First-principles data

DFT-r2SCAN run on YPd3Ga2 in P63/mmc finished: average QTAIM charge of Y = 1.82 e, average QTAIM charge of Pd = -0.82 e, average QTAIM charge of Ga = 0.33 e
DFT-HSE06 run on Sr2UNpO6 in P21/c finished: calculated VBM–CBM gap = 2.19 eV
r²SCAN+rVV10 run on C40H24N6O8Zn2 in P-1 finished: formation energy relative to the convex hull = 209 meV atom⁻¹, cohesive energy (E_coh) = 5.44 eV atom⁻¹, volumetric mass density = 1.82 g/cm3
DFT-r2SCAN run on ordered Mg0.5Zn0.5Pd2 in C2/m finished: C11 = 189 GPa, C12 = 135 GPa, C13 = 117 GPa, C22 = 196 GPa, C23 = 100 GPa, C33 = 211 GPa